Computed values

Crystal	Symmetry	System	Method	Remark	Result
orthorhombic Ti₃C₂N	Immm, No. 71	-	DFT (r2SCAN)	-	density 5.08 g/cm³; energy above competing phases -5 meV/atom; cohesive energy 7.02 eV/atom; states at Fermi level 0.25 per eV per atom
tetragonal CsPd₂Rh₂O₈	P4₂/m, No. 84	-	DFT (r2SCAN)	the magnetic order is undecided	net moment 0.1 μB per atom
Ca7YCr7SiO32	I222	-	r²SCAN+U	-	energy of formation -2.5 eV per atom
tetragonal ordered Mg₀.₅Zn₀.₅Se	P4̄m2, No. 115	-	DFT (r2SCAN)	-	net moment 0.0 μB per atom
monoclinic PtRh₂S₄	C2/m, No. 12	-	r²SCAN+rVV10	-	volume 16 Å³ per atom
LuMnN	P4/nmm	neutral N vacancy, N-rich	DFT (r2SCAN)	-	defect formation energy 4.2 eV
tetragonal Ta₂W₉As	P4/nmm, No. 129	-	DFT (PBEsol)	-	volume 16 Å³ per atom
monoclinic NaAc₂SbO₆	P2₁/c, No. 14	neutral missing O atom (V_O), O-rich	DFT (r2SCAN)	-	defect formation energy 4.6 eV
tetragonal Mo₂OsB₂	P4/mbm, No. 127	-	DFT (r2SCAN)	-	volume 11 Å³ per atom
monoclinic Ba₈Ga₃	C2/m, No. 12	-	r²SCAN+rVV10	-	density 4.71 g/cm³; energy above competing phases 4 meV/atom; cohesive energy 2.73 eV/atom; states at Fermi level 0.53 per eV per atom
orthorhombic MnFe₃N₄	Pmc2₁, No. 26	-	DFT (r2SCAN)	-	shear modulus 47 GPa; Young's modulus 128 GPa
tetragonal Cs₅As₃O₁₀	P4₁2₁2, No. 92	-	hybrid DFT (HSE06)	-	calculated band gap 5.4 eV
tetragonal BeAl₂SiN₄(102) surface	I4̄, No. 82	-	DFT (r2SCAN)	-	surface energy 2.6 J/m²
Ni5Pt3	R-3m	-	DFT (r2SCAN)	the magnetic order is undecided	largest atomic moment 0.97 μB; magnetisation 0.60 T; size of the spin polarisation at Fermi level 67 %; lead of parallel spins over the best other order 1 meV per magnetic atom
orthorhombic MgBe₃Te₄	Pmn2₁, No. 31	-	hybrid DFT (HSE06)	-	energy of formation -0.6 eV per atom
tetragonal KLi₂Zr₃Rh₂Pt₂Bi₃Te₂	P4̄m2, No. 115	-	r²SCAN+rVV10	-	energy of formation -0.8 eV per atom
La4CuSb4	I-42m	-	r²SCAN, harmonic	-	lowest optical phonon at Γ (negative if imaginary) by r2SCAN 67 cm⁻¹; highest phonon at Γ without the LO shift by r2SCAN 161 cm⁻¹; lowest phonon among the waves that double the cell (negative if imaginary) by r2SCAN 38 cm⁻¹; most imaginary phonon (negative, or 0 if there is none) by r2SCAN 0 cm⁻¹; top of the phonon spectrum by r2SCAN 163 cm⁻¹; mean phonon frequency by r2SCAN 107 cm⁻¹
orthorhombic CaHf₂N₃	Fddd, No. 70	-	DFT (r2SCAN)	-	energy of formation -1.8 eV per atom
orthorhombic PbTiO₄	Cmmm, No. 65	-	hybrid DFT (HSE06)	-	calculated band gap 2.4 eV
tetragonal Pd₄Cu₄Al	I4/mmm, No. 139	-	DFT (r2SCAN)	-	volume 13 Å³ per atom
triclinic PbTiSnO₆(111̄) surface	P1̄, No. 2	-	band alignment in G0W0 (on r²SCAN's bands)	about 0.7 eV more on a face of like energy	ionisation energy by G0W0 at the most stable face 8.42 eV; electron affinity by G0W0 5.35 eV
tetragonal Sr₂TiGeO₆	P4/mmm, No. 123	-	hybrid DFT (HSE06)	-	calculated band gap 3.4 eV
monoclinic KPb₅ScO₁₂	C2/m, No. 12	-	hybrid DFT (HSE06)	-	calculated band gap 2.0 eV
tetragonal VTe₄	P4/mcc, No. 124	-	r²SCAN+rVV10	-	energy of formation -0.2 eV per atom
orthorhombic PbCe₂ThGe₄O₁₆	C222, No. 21	-	DFT (r2SCAN)	-	bulk modulus 158 GPa
pyrochlore Mn₂Sc₂O₇(211) surface	-	-	DFT (r2SCAN)	-	ionization potential 5.8 eV
orthorhombic BiGaSe₃	Ama2, No. 40	-	G₀W₀@r²SCAN (with r²SCAN's spin-orbit coupling added)	-	calculated least direct gap by G0W0 with spin-orbit coupling 1.91 eV; calculated excess of the least direct gap over the band gap by G0W0 with spin-orbit coupling 0.08 eV
Li15Au4	I-43d	-	DFT (r2SCAN)	-	shear modulus 13 GPa; Young's modulus 35 GPa
tetragonal Sc₂GeTe	P4/nmm, No. 129	-	DFT (r2SCAN)	-	net moment 0.0 μB per atom
tetragonal PdTiCl₆	I4₁22, No. 98	-	r²SCAN+U	-	net moment 0.0 μB per atom
trigonal LuAg₃Sc₂S₆	P31m, No. 157	-	DFT (r2SCAN)	-	calculated band gap 1.9 eV
tetragonal Mn₂Al₂Ge(001) surface	P4/nmm, No. 129	-	DFT (r2SCAN)	-	work function 4.7 eV